Calculated properties

At the r²SCAN level, In2MgSr3 (space group No. 123) shows a resistivity times mean free path, ρλ (along c) of 17.55 10⁻¹⁶ Ω m². According to r²SCAN, In (space group R-3m) has a resistivity times mean free path, ρλ (along c) of 7.154 10⁻¹⁶ Ω m². According to GGA-PBEsol, BaNaMg2In2 (space group P-3m1) (on the lattice of BaCaMg2In2) has a resistivity times mean free path, ρλ (along c) of 29.44 10⁻¹⁶ Ω m². At the WC level, Zn2CuMg3 (space group No. 123) shows a resistivity times mean free path, ρλ (along c) of 8.553 10⁻¹⁶ Ω m².